First-principles data

r²SCAN predicts that KNb3O8 (space group Cmcm) has a density ρ of 4.08 g/cc and an energy of cohesion of 6.42 eV/atom.